{"formula": "metal-ferroelectric-metal stack of (001)-oriented P4mm BaTiO₃ and Al(001) electrodes at zero bias", "case": "17 cation planes thick, ending in BaO, fcc Al strained to fit the film, started as one domain, polarity named as it started", "xc": "RPBE on r²SCAN+rVV10 geometries", "remark": "not checked against measurements; the film split into two opposed domains, so its polarization and field are only means; an electrode reconstructed; sensitive to spin; carriers spilled into the film in r2SCAN+rVV10, so barriers and fields reflect a pinned band edge, not the interface; rough, as the potential in the film isn't linear", "out-of-plane electric field in the film (negative when opposite to the polarization) [MV/cm]": -0.1}
{"formula": "Mo/o-Hf₀.₅Zr₀.₅O₂/Mo stack in short circuit ((001)-oriented Pca2_1 film, (110)-oriented metal)", "case": "8 cation planes thick, ordered alloy, bcc Mo strained to fit the film, abrupt single-domain model, polarization relative to cubic fluorite, W replacing the metal in the top electrode's first plane, P pointing toward the top interface", "xc": "RPBE on r²SCAN+rVV10 geometries", "remark": "not checked against measurements", "out-of-plane electric field in the film (negative when opposite to the polarization) [MV/cm]": 2.4}
{"formula": "slab of hexagonal wurtzite Zn₀.₆₇Mg₀.₃₃O(0001) in contact on both sides with the Ti-terminated surface of short-circuited TiB₂(0001) electrodes", "case": "N = 8 cation planes, zigzag-chain ordering of the minority cation, TiB₂ (AlB₂ type) strained to the film, monodomain", "xc": "r²SCAN+rVV10", "remark": "not checked against measurements; the electrode is strained by up to 7.3%; an interface reacted; carriers spilled into the film in r2SCAN+rVV10, so barriers and fields reflect a pinned band edge, not the interface", "out-of-plane electric field in the film (negative when opposite to the polarization) [MV/cm]": 9.7}
{"formula": "TaN/o-ZrO₂/TaN stack in short circuit ((001)-oriented Pca2_1 film, Ta-terminated (111) electrodes)", "case": "8-cation-layer film, NaCl-type TaN coherently strained to it, single domain, atomically abrupt interfaces, cubic fluorite as the polarization reference", "xc": "TASK on r²SCAN+rVV10 geometries", "remark": "not checked against measurements; an electrode reconstructed", "out-of-plane electric field in the film (negative when opposite to the polarization) [MV/cm]": 4.7}
{"formula": "MFM capacitor at 0 V (ferroelectric: Pca21 Hf₀.₅Zr₀.₅O₂ (111), both electrodes: Pt (111))", "case": "6 cation planes thick, ordered alloy, fcc Pt strained to fit the film, abrupt single-domain model, polarization counted from cubic fluorite, with 1/2 O removed for each outermost cation at its top interface, polarized away from the top interface", "xc": "RPBE on r²SCAN+rVV10 geometries", "remark": "not checked against measurements", "out-of-plane electric field in the film (negative when opposite to the polarization) [MV/cm]": 1.4}
{"formula": "Ag/o-HfO₂/Ag stack in short circuit ((001)-oriented Pca2_1 film, (111)-oriented metal)", "case": "single-domain film of 8 cation layers, sharp interfaces, fcc Ag electrodes strained to the film lattice, P relative to cubic fluorite", "xc": "r²SCAN+rVV10", "remark": "not checked against measurements", "out-of-plane electric field in the film (negative when opposite to the polarization) [MV/cm]": -0.2}
{"formula": "a shorted capacitor of polar (Pca21) ZrO2 (001) between Mo(110) electrodes", "case": "10 cation planes thick, bcc Mo strained to fit the film, abrupt single-domain model, polarization counted from cubic fluorite", "xc": "r²SCAN+rVV10", "remark": "not checked against measurements", "out-of-plane electric field in the film (negative when opposite to the polarization) [MV/cm]": -0.1}
{"formula": "MFM capacitor at 0 V (ferroelectric: Pca21 Hf₀.₅Zr₀.₅O₂ (111), both electrodes: Rh (111))", "case": "6 cation planes thick, ordered alloy, fcc Rh strained to fit the film, abrupt single-domain model, polarization counted from cubic fluorite, with 1/2 O removed for each outermost cation at its top interface, polarized away from the top interface", "xc": "LDA on r²SCAN+rVV10 geometries", "remark": "not checked against measurements", "out-of-plane electric field in the film (negative when opposite to the polarization) [MV/cm]": 2.2}
{"formula": "a shorted capacitor of wurtzite AlN (0001) between Pt(111) electrodes", "case": "8 cation planes thick, fcc Pt strained to fit the film, abrupt single-domain model, with 2/3 N added for each outermost cation at its top interface, polarized away from the top interface", "xc": "TASK on r²SCAN+rVV10 geometries", "remark": "not checked against measurements; an electrode reconstructed", "out-of-plane electric field in the film (negative when opposite to the polarization) [MV/cm]": -1.5}
{"formula": "RuO₂/o-Hf₀.₅Zr₀.₅O₂/RuO₂ stack in short circuit ((001)-oriented Pca2_1 film, O-terminated (100) electrodes)", "case": "8 cation planes thick, ordered alloy, rutile RuO2 strained to fit the film, abrupt single-domain model, polarization counted from cubic fluorite, with 1 O added for each outermost cation at its top interface, polarized toward the top interface", "xc": "r²SCAN+rVV10", "remark": "not checked against measurements; carriers spilled into the film in r2SCAN+rVV10, so barriers and fields reflect a pinned band edge, not the interface", "out-of-plane electric field in the film (negative when opposite to the polarization) [MV/cm]": 8.6}
{"formula": "Re/o-ZrO₂/Re stack in short circuit ((001)-oriented Pca2_1 film, (0001)-oriented metal)", "case": "single-domain film of 8 cation planes, atomically sharp contacts to hcp rhenium strained to match it, polarization with respect to the cubic fluorite phase", "xc": "r²SCAN+rVV10", "remark": "not checked against measurements; the electrode is strained by up to 6.0%", "out-of-plane electric field in the film (negative when opposite to the polarization) [MV/cm]": 5.1}
{"formula": "short-circuited capacitor of (001)-oriented monoclinic ZrO₂ (space group P21/c) with (110)-oriented rhodium electrodes", "case": "8 cation planes, film clamped to the polar phase's lattice, twofold axis a along the polar phase's long axis, fcc Rh strained to the film, abrupt single-domain model", "xc": "PBEsol on r²SCAN+rVV10 geometries", "remark": "not checked against measurements", "abs(E_z) in the film [MV/cm]": 0.0}
{"formula": "a shorted capacitor of wurtzite Al0.67Sc0.33N (0001) between Ti-ended TiN(111) electrodes", "case": "8 cation planes thick, ordered alloy with zigzag chains of the rarer cation, rock-salt TiN strained to fit the film, abrupt single-domain model, with Ru in place of the metal of the electrode's first plane at its top interface, polarized toward the top interface", "xc": "PBEsol on r²SCAN+rVV10 geometries", "remark": "not checked against measurements; the electrode is strained by up to 5.6%", "out-of-plane electric field in the film (negative when opposite to the polarization) [MV/cm]": 5.7}
{"formula": "TiN/o-Hf₀.₅Zr₀.₅O₂/TiN stack in short circuit ((001)-oriented Pca2_1 film, Ti-terminated (111) electrodes)", "case": "8 cation planes thick, ordered alloy, rock-salt TiN strained to fit the film, abrupt single-domain model, polarization counted from cubic fluorite, with 1/2 O removed and 1/2 N added for each outermost cation at its top interface, polarized toward the top interface", "xc": "TASK on r²SCAN+rVV10 geometries", "remark": "not checked against measurements; the film became distorted at an interface", "out-of-plane electric field in the film (negative when opposite to the polarization) [MV/cm]": -2.7}
{"formula": "a shorted capacitor of tetragonal (P4mm) PbTiO3 (001) between Co-ended CoAl(001) electrodes", "case": "16 cation planes thick, ending in TiO2 below and PbO above, CsCl-type CoAl strained to fit the film, abrupt single-domain model, polarized toward the top interface", "xc": "RPBE on r²SCAN+rVV10 geometries", "remark": "not checked against measurements; carriers spilled into the film in r2SCAN+rVV10, so barriers and fields reflect a pinned band edge, not the interface", "out-of-plane electric field in the film (negative when opposite to the polarization) [MV/cm]": -3.0}
{"formula": "metal-ferroelectric-metal stack of (001)-oriented P4mm PbZr₀.₅Ti₀.₅O₃ and Ni(001) electrodes at zero bias", "case": "16 cation planes thick, ending in (Zr,Ti)O2 below and PbO above, ordered alloy, fcc Ni strained to fit the film, single domain, polarized away from the top interface", "xc": "r²SCAN+rVV10", "remark": "not checked against measurements; an interface reacted; carriers spilled into the film in r2SCAN+rVV10, so barriers and fields reflect a pinned band edge, not the interface", "out-of-plane electric field in the film (negative when opposite to the polarization) [MV/cm]": -4.1}
{"formula": "short-circuited Cu(111)/wurtzite Ga₀.₆₇Sc₀.₃₃N(0001)/Cu(111) capacitor", "case": "film: 8 cation layers, single domain, alloy ordering: zigzag minority-cation chains, electrodes: FCC Cu strained to film, interfaces: abrupt", "xc": "RPBE on r²SCAN+rVV10 geometries", "remark": "not checked against measurements", "out-of-plane electric field in the film (negative when opposite to the polarization) [MV/cm]": 0.1}
{"formula": "a shorted capacitor of polar (Pca21) HfO2 (001) between IrAl(110) electrodes", "case": "8 cation planes thick, CsCl-type IrAl strained to fit the film, abrupt single-domain model, polarization counted from cubic fluorite", "xc": "PBEsol on r²SCAN+rVV10 geometries", "remark": "not checked against measurements; sensitive to the k-mesh", "out-of-plane electric field in the film (negative when opposite to the polarization) [MV/cm]": 1.6}
{"formula": "a shorted capacitor of polar (Pca21) HfO2 (111) between Ru(0001) electrodes", "case": "6 cation planes thick, hcp Ru strained to fit the film, abrupt single-domain model, polarization counted from cubic fluorite, with 1/2 O removed for each outermost cation at its top interface, polarized toward the top interface", "xc": "LDA on r²SCAN+rVV10 geometries", "remark": "not checked against measurements", "out-of-plane electric field in the film (negative when opposite to the polarization) [MV/cm]": -1.0}
{"formula": "slab of Pca2_1 Hf₀.₅Zr₀.₅O₂(001) in contact on both sides with the Si face of short-circuited CoSi₂(001) electrodes", "case": "thickness 8 cation planes, ordered alloy, CoSi₂ (fluorite structure) strained to the film, abrupt single-domain model, P relative to cubic fluorite", "xc": "LDA on r²SCAN+rVV10 geometries", "remark": "not checked against measurements; the electrode is strained by up to 5.1%", "out-of-plane electric field in the film (negative when opposite to the polarization) [MV/cm]": 0.0}
{"formula": "wurtzite-phase ZnO (0001) layer between two grounded N-terminated VN (111) contacts", "case": "sharp-interface monodomain model, 8 cation planes, VN (NaCl prototype, Fm-3m) strained to the film's in-plane cell", "xc": "RPBE on r²SCAN+rVV10 geometries", "remark": "not checked against measurements; an electrode reconstructed; a band edge is near the Fermi level in r2SCAN+rVV10, so carriers may spill into the film", "out-of-plane electric field in the film (negative when opposite to the polarization) [MV/cm]": -3.9}
{"formula": "Ru/o-Hf₀.₅Zr₀.₅O₂/Ru stack in short circuit ((111)-oriented Pca2_1 film, (0001)-oriented metal)", "case": "6 cation planes thick, ordered alloy, hcp Ru strained to fit the film, abrupt single-domain model, polarization counted from cubic fluorite, with Hf in place of all the outermost cations at its top interface, polarized toward the top interface", "xc": "r²SCAN+rVV10", "remark": "not checked against measurements", "out-of-plane electric field in the film (negative when opposite to the polarization) [MV/cm]": 0.8}
{"formula": "shorted capacitor of polar (Pca21) Hf0.5Zr0.5O2 (001) on Ti-ended TiN(111) and under RuAl(110)", "case": "8 cation planes thick, ordered alloy, rock-salt TiN and CsCl-type RuAl strained to fit the film, abrupt single-domain model, polarization counted from cubic fluorite, polarized toward the top interface", "xc": "r²SCAN+rVV10", "remark": "not checked against measurements", "out-of-plane electric field in the film (negative when opposite to the polarization) [MV/cm]": 4.7}
{"formula": "polar o-phase (Pca21) Hf₀.₅Zr₀.₅O₂(001) with RuAl(110) top and bottom contacts shorted together", "case": "single-domain ordered-alloy film of 8 cation layers, abrupt interfaces, CsCl-type RuAl coherently strained to the film, cubic fluorite as the polarization reference", "xc": "PBEsol on r²SCAN+rVV10 geometries", "remark": "not checked against measurements", "out-of-plane electric field in the film (negative when opposite to the polarization) [MV/cm]": 0.3}